Computed values

Within r2SCAN, Cu₃AgCl₄ (I-42m) is found to have a hole mass (harmonic mean over directions) of 1.043 m_e.
Within r2SCAN, GaAlInB₂N₅ (Cm) (biaxial ε_∥ = -2.4%, (001) plane) (remark: without LO-TO splitting) is found to have a highest zone-center phonon frequency of 1041 cm-1.
Within HSE06, Rb₆H₄IBr (C2/m) is found to have a volume of 33.9 Å³/atom.
Within PET-MAD-S 1.6 (machine-learned potential), SrCa3Ag6Al2 (R3m) is found to have an elastic constant C44 of 19.56 GPa, a Poisson's ratio (Hill average) of 0.294, a longitudinal speed of sound in a polycrystal of 3.842 km/s, a transverse speed of sound in a polycrystal of 2.077 km/s and an elastic Debye temperature of 245.2 K.
Ga2AlPSb2 (P3m1) (-0.75% uniaxial strain along [1-100]) was studied in PET-OMat-S (machine-learned potential), where its volume equals 26.9 Å³/atom.
K₃VS₂Se₂ (Cmm2) was studied in HSE06 (remark: doubtful: it includes the strain energy of another functional's geometry), where its formation energy equals -1.18 eV/atom.
Within r2SCAN, SrSnTeO₆ (P312) is found to have a lattice constant a of 5.319 Å, a lattice constant c of 5.366 Å, a density of 5.430 g/cm³ and a mean distance to the nearest neighbour of 2.020 Å.
TaMoZnPt (Pmmm) was studied in r2SCAN, where its density equals 14.46 g/cm³, its mean distance to the nearest neighbour equals 2.687 Å, its lattice constant a equals 3.408 Å, its lattice constant b equals 4.154 Å, its lattice constant c equals 4.358 Å and its mean distance from the Zn site to its 12 nearest neighbours equals 2.821 Å.